| Formula | Case | Theory | Remark | Ionisation energy of occupied level 7, counted from the highest, degenerate levels grouped [eV] | Ionisation energy of occupied level 8, counted from the highest, degenerate levels grouped [eV] |
|---|---|---|---|---|---|
| gaseous BH2(SMe) | name: (methanethiolato)borane | G0W0@ωB97X-D3(BJ)//ωB97X-D3(BJ) | not checked against measurements | 21.4 | 24.7 |